Calculated properties

Cl_O defect in a-In-Zn-O (In/Zn = 1/1), in place of an O atom that was bonded to four In atoms at 2.10, 2.14, 2.17 and 2.18 Å by DD-PBE0 (remark: a learned potential made the glass; not checked against measurements; one site in one model) -> reaction energy of filling the O vacancy (negative if favourable) (from ½Cl2, charge 0 when empty and +1 when filled, Fermi level at the conduction band minimum) -1.31 eV, reaction energy of filling the O vacancy (negative if favourable) (from ½Cl2, charge +2 when empty and +1 when filled, Fermi level at the conduction band minimum) -1.23 eV
rhombohedral diantimony tritelluride, substitutional Zn on the Sb site by HSE06 + a hydrogenic model with r²SCAN's band mass (remark: an unsure finite-size correction; spin-orbit coupling matters here, and is left out; this method missed its lab check) -> transition level above valence band (0/-1) 0.00 eV, transition level below conduction band (0/-1) 0.43 eV
gaseous Hf(SiMe3)(OMe)3⁻, doublet, anion of: trimethoxo(trimethylsilyl)hafnium by ωB97X-D3(BJ) (remark: the ion is at best metastable) -> lowest Hirshfeld spin population on one methoxo ligand 0.03, highest Hirshfeld spin population on one methoxo ligand 0.07
SiH3(NiPr2) on amorphous Al2O3 with 7.2 OH/nm², adsorbed without dissociation, 0.90/nm² by rev-vdW-DF2//r²SCAN+rVV10 (remark: not checked against measurements; one small patch, and a learned potential made the glass; the surface is metastable, as it has a lower form) -> adsorption energy (negative if bound) -0.86 eV
LiLaGe2 [Pnma, orthorhombic], r2SCAN-optimized geometry with lattice parameters b < a < c by HSE06 + Boltzmann transport with a constant mean free path (remark: the same calculation in r2SCAN missed its lab check; so anisotropic that a polycrystal's value can lie far from the mean) -> ordinary weak-field Hall coefficient at 295 K (negative if electron-like) (field along a) -4.25 ×10⁻¹⁰ m³/C, ordinary weak-field Hall coefficient at 295 K (negative if electron-like) (field along b) -9.93 ×10⁻¹⁰ m³/C, ordinary weak-field Hall coefficient at 295 K (negative if electron-like) (field along c) 4.85 ×10⁻¹⁰ m³/C, ordinary weak-field Hall coefficient at 295 K (negative if electron-like) (averaged over directions) -3.11 ×10⁻¹⁰ m³/C
Ge4Se3S [P-1, triclinic], substitutional Cl on the Se site, ordered alloy, Wyckoff position 2i, coordinated by 3 Ge at an average distance of 2.56 Å by DD-RSH-CAM -> distance from the Cl atom to its nearest neighbour, Ge (charge +1) 2.50 Å, displacement of the Cl atom from the lattice site (charge +1) 0.21 Å, distance from the Cl atom to its nearest neighbour, Ge (charge -1) 2.38 Å, displacement of the Cl atom from the lattice site (charge -1) 0.26 Å
B1 magnesium monoxide, Mg vacancy defect adjacent to H at an interstitial site, charge +1, spin 1, about Cs symmetry, nucleus: Mg with 6 O at 2.00 to 2.23 Å, 4.81 Å from the atom with the most spin by PBEsol on HSE06 geometries (remark: HSE06, which gave the structure, may spread the hole too far; the isotropic part lacks core polarization) -> isotropic ²⁵Mg hyperfine coupling a 1.33 MHz, axial ²⁵Mg hyperfine coupling b (A∥ = a + 2b) -0.23 MHz
amorphous oxide of In and Ga in the atomic ratio 1:1, O atom (neighbours Ga at 1.88 Å (which has 4 O), Ga at 1.89 Å (4 O), In at 2.08 Å (5 O); 2.37 Å from the defect) at interstitial H (charge -1; as H on metal; nearest metals Ga at 1.7 Å, Ga at 2.2 Å, In at 2.3 Å, In at 2.9 Å and Ga at 3.1 Å) by HSE06 ΔSCF on r²SCAN geometries (remark: not checked against measurements; a learned potential made the glass; usually not the lowest form at this charge; includes a lasting rearrangement of the glass; without the cell's charged background, about 0.2 eV higher per unit of positive charge) -> core-level O 1s binding-energy shift (relative to its element's mean in the defect-free film) -0.30 eV
hydroxylated monoclinic ZrO2(-111), with 4.5 bridging OH per nm², reaction OH* + aniline → NHPh* + H2O (surface group's replacement), 1.33 nm² cell by transition-state theory on rev-vdW-DF2//r²SCAN+rVV10 (remark: not checked against measurements; the barrier may be largely the molecule's release from another site; the product isn't quite the equation's; the products lie above the transition state) -> log10 of the rate constant of crossing the barrier in s⁻¹ (from the adsorbed state, 100 °C) 10.4, log10 of the rate constant of crossing the barrier in s⁻¹ (from the adsorbed state, 200 °C) 10.9, log10 of the rate constant of crossing the barrier in s⁻¹ (from the adsorbed state, 300 °C) 11.1, log10 of the rate constant of crossing the barrier in s⁻¹ (from the adsorbed state, 400 °C) 11.3
Mg-Ta co-doped wurtzite AlN with 16.7% Mg and 8.33% Ta on the cation sites, (0001) layer, -1% biaxial strain, one quasi-random Al36Mg8Ta4N48 structure, lowest polarization-inversion path found with no constraint on the path, 48 formula units by r²SCAN+rVV10 -> volume per cation site (at the transition state) 22.03 Å³, c/a ratio (at the transition state) 1.631, computed band gap (at the transition state) 2.22 eV
P21/c monoclinic HfO2 with 6.25% La and 6.25% Sc cation-site substitution and 3.12% compensating O-site vacancies, zero pressure, one Hf28La2Sc2O62 SQS by r²SCAN+rVV10 -> density 9.495 g/cm³, effective polar phonon frequency 323 cm-1
amorphous InGaZnO_x (In/Ga/Zn molar ratio 2/1/2), O atom (bonded to 1 In, 1 Ga and 1 Zn at 1.84 to 2.19 Å), pristine structure from quench run 1 by HSE06 on r²SCAN geometries (remark: such values missed their lab check; a learned potential made the glass) -> quadrupole coupling C_Q of ¹⁷O -4.25 MHz
LuNiGa4 [Cmcm, orthorhombic], cell edges ordered a < c < b by r2SCAN -> lattice constant a 4.015 Å, lattice constant b 14.901 Å, lattice constant c 6.537 Å
wurtzite aluminium nitride, O at an interstitial site, charge -2, atom: O with 3 Al at 1.79 Å, part of the defect by r2SCAN -> Bader charge of O (ground state) -1.71 e
Si:HfO2, tetragonal P42/nmc, 12.5% cation-site substitution, dopants ordered into adjacent cation planes in turn perpendicular to the polar-phase b axis, no applied stress or strain, modeled with a Hf28Si4O64 cell by HSE06 (remark: not checked against measurements) -> computed band gap (counting any defect levels) 5.98 eV
gaseous Hf(SH)2, name: bis(sulfanyl)hafnium by binary-encounter-Bethe (BEB) theory on Hartree-Fock orbitals with an ωB97M-V threshold (remark: not checked against measurements; Hartree-Fock's electronic state may differ from DFT's) -> electron-impact ionization rate coefficient (Maxwellian electrons, kT = 2 eV) 1e-15 m³/s, electron-impact ionization rate coefficient (Maxwellian electrons, kT = 3 eV) 6.1e-15 m³/s, electron-impact ionization rate coefficient (Maxwellian electrons, kT = 5 eV) 3e-14 m³/s, electron-impact ionization rate coefficient (Maxwellian electrons, kT = 10 eV) 1.2e-13 m³/s
monoclinic HfO2 [P21/c], interstitial Cu, net spin 0 μB at charge +3 and 1 μB at charge +2 by HSE06 (remark: the host also self-traps holes; such energies were too low in their lab check) -> vertical photoionization energy (hole release from charge +3) 1.70 eV
methylated amorphous SiO2 (a model of SiOCH), with 2.8 Si-CH3 and 1.4 OH per nm², diethyl disulfide adsorbed, 1.45 nm² cell by transition-state theory on rev-vdW-DF2//r²SCAN+rVV10 (remark: not checked against measurements; one patch of a glass that a learned potential made; the slab may have a lower form) -> Arrhenius activation energy of molecular desorption (250 °C) 0.59 eV, log10 of the rate constant of molecular desorption in s⁻¹ (150 °C) 10.0, log10 of the rate constant of molecular desorption in s⁻¹ (250 °C) 11.4, log10 of the rate constant of molecular desorption in s⁻¹ (350 °C) 12.3, log10 of the rate constant of molecular desorption in s⁻¹ (450 °C) 12.9
gas-phase dissociative ionization e⁻ + InMe3(CO) → InMe2(CO) + CH3⁺ + 2 e⁻ by PBE0-D3(BJ)//ωB97X-D3(BJ) (remark: not checked against measurements) -> thermochemical threshold energy at 0 K 12.62 eV
gas-phase reaction Ge(NEtMe)4 → Ge(NHMe)(NEtMe)3 + C2H4 by r²SCAN-D4//PBE0-D3(BJ) (remark: not checked against measurements) -> activation enthalpy at 298 K (one step) 263.8 kJ/mol
InN (indium mononitride) [P6_3mc, hexagonal], threading edge dislocation (TED), Burgers vector 1/3⟨11-20⟩, line along [0001], glide plane (1-100), core structure: 4 ring, dipole array with cores 20 Å apart by r2SCAN (remark: not checked against measurements) -> prelogarithmic elastic factor 0.529 eV/Å, excess volume per unit length -0.8 Å³/Å
amorphous InGaZnO_x (In/Ga/Zn molar ratio 1/3/6), Zn atom (bonded to 4 O; to 5 O without the defect; 3.17 Å from the defect) at interstitial H (charge -1; as a hydroxyl; nearest metals Ga at 2.4 Å, Zn at 2.5 Å, Zn at 2.6 Å, Zn at 2.7 Å and Ga at 2.9 Å) by HSE06 on r²SCAN geometries (remark: such values missed their lab check; a learned potential made the glass; metals trap two of the electrons, and in HSE06 such forms are almost never as stable as charge +1; includes a lasting rearrangement of the glass; the sign means little, as η is near 1) -> quadrupole coupling C_Q of ⁶⁷Zn -11.1 MHz
Ga-doped rutile TiO2 with 2 Ga replacing Ti and 1 O vacancy per 8 formula units, most energetically favorable configuration examined, (101) film epitaxially constrained to the RuO2 lattice, symmetry P1 by DD-PBE0 on r²SCAN+rVV10 geometries (remark: not checked against measurements; for one orientation of the dopants) -> computed band gap 3.54 eV
bare Mo(110) slab, reaction [C4H9S]* + MoCl5 → Cl* + [C4H9S]MoCl4* at a full inhibitor layer of butanethiol (bound by BuSH → C4H9S* + ½ H2; 5.9 per nm²), less one molecule per cell,, supercell area 1.54 nm², p_gas = 10 Pa by transition-state theory on optB88-vdW//r²SCAN+rVV10 (remark: not checked against measurements; from a constrained structure, not a true saddle; other bonds change too; the adsorbed precursor is ionized, so this holds only at about one per cell; the separated products may be too high; the top may be a constrained point on the way into the layer; with estimated vibrations) -> log10 of the net rate per site in s⁻¹, ignoring competing reactions (250 °C) 4.1, log10 of the net rate per site in s⁻¹, ignoring competing reactions (400 °C) 4.1, log10 of the net rate per site in s⁻¹, ignoring competing reactions (550 °C) 4.0
trigonal barium silicide [P-3m1, trigonal], DFT-r2SCAN optimised crystal structure by LAK + Boltzmann transport with a constant mean free path (remark: the same calculation in r2SCAN missed its lab check) -> ordinary weak-field Hall coefficient at 295 K (negative if electron-like) (field along a) -1.21 ×10⁻¹⁰ m³/C, ordinary weak-field Hall coefficient at 295 K (negative if electron-like) (field along c) -5.09 ×10⁻¹⁰ m³/C, ordinary weak-field Hall coefficient at 295 K (negative if electron-like) (averaged over directions) -2.50 ×10⁻¹⁰ m³/C
otherwise clean GaN(11-20) surface, reaction H* + H* → H2(g) (recombinative desorption) at two bonded surface atoms (Ga-H and N-H), 1.14 nm² slab cell by RPBE//r²SCAN+rVV10 (remark: r2SCAN+rVV10 missed its lab check on barriers) -> activation barrier 2.04 eV, reverse barrier (from the adsorbed products) 1.09 eV
an interstitial O2 molecule in amorphous In-Ga oxide (In:Ga = 2:1), charge -2, as a peroxide ion, with O bonded to Ga at 1.94 Å, In at 2.20 Å, and O bonded to In at 2.27 Å by r2SCAN (remark: a learned potential made the glass) -> O-O bond length 1.484 Å, highest harmonic wavenumber of the defect's atoms, with the host held 837 cm-1, mean Bader charge of that O -0.71 e
AlSb (aluminium antimonide) [F-43m, cubic], substitutional Be on the Al site, N_defect = 1e20 cm^-3, charge state -1, free-carrier scattering omitted by r²SCAN + T-matrix and Boltzmann transport (remark: this method missed its lab check on dopants that give free carriers; the defect's scattering is probably a little low) -> lattice thermal conductivity at 300 K (free paths limited by boundaries to 20 nm) 5.52 W/(m K), lattice thermal conductivity at 300 K (free paths limited by boundaries to 100 nm) 14.3 W/(m K), lattice thermal conductivity at 300 K (free paths limited by boundaries to 1000 nm) 31.1 W/(m K)
amorphous MoO3 surface bearing 4.1 OH groups per square nanometer, a model of the native oxide on Mo metal, reaction O-H* + MoOF4 → O-MoOF3* + HF, lateral cell area: 1.46 nm² by optB88-vdW//r²SCAN+rVV10 (remark: r2SCAN+rVV10 missed its lab check on barriers; a lower path may exist; from a constrained structure, not a true saddle; one patch of a glass that a learned potential made) -> activation barrier (from the adsorbed state) 0.61 eV, transition-state energy (relative to the separated reactants) -0.40 eV
the gas-phase dissociation RuF5 → RuF4 + F by ωB97M-V//ωB97X-D3(BJ) (remark: not checked against measurements) -> bond dissociation energy at 0 K 2.48 eV
A15 Nb3Ir, DFT-r2SCAN optimised crystal structure by LAK -> ballistic conductance per area (across the (001) plane) 0.477 ×10¹⁵ S/m², ballistic conductance per area (across the (110) plane) 0.487 ×10¹⁵ S/m², ballistic conductance per area (across the (111) plane) 0.505 ×10¹⁵ S/m²
W(CO)2* → W(CO)* + CO* on Si-terminated tetragonal WSi2(112) by rev-vdW-DF2 -> W-C distance in the transition state (breaking bond) 2.56 Å, magnitude of the transition state's imaginary frequency (rigid slab) 45 cm-1, net Bader charge on the adsorbate in the transition state -0.56 e, zero-point correction to the forward barrier -0.02 eV